First-principles data

compound & case & method & remark & electron affinity [eV] \\
\hline
SnS$_2$ & sheet, bilayer, 180° twist, S on top of Sn & PBE+D3(BJ) & - & 5.3 \\
WS$_2$ & sheet, double layer, 180° relative rotation, S facing a hollow of the other layer & DFT-HSE06 & - & 3.6 \\
GaSe & sheet, double layer, 180° relative rotation, Se facing a hollow of the other layer & PBEsol+D3(BJ) & - & 3.7 \\
InS & sheet & DFT (LDA) & - & 4.9 \\
CdF$_2$ & sheet, bilayer, 180° twist, F on top of Cd & DFT (LDA) & doubtful & 5.8 \\
BiSbSe$_2$Te & sheet, bilayer, 180° twist, Se on top of Te & PBE+D3 & - & 4.6 \\
WSeTe & sheet, bilayer, parallel stacking, Te over Se & vdW-DF & doubtful & 4.8 \\
PtO$_2$ & sheet, two monolayers stacked with a 180° twist, oxygen above deeper-lying oxygen & PBE+D3(BJ) & - & 5.5 \\